| crystal | symmetry | system | functional | result |
|---|---|---|---|---|
| rhombohedral LaY3Hf4O14 | R-3m | biaxial ε_∥ = -1%, (0001) plane | PBEsol | effective mass of electrons 0.66 mₑ |
| monoclinic Au2Co2TeO6 | C2/m | in the Ag2Co2TeO6 lattice | HSE06 | magnetic moment per atom 0.55 μB/atom |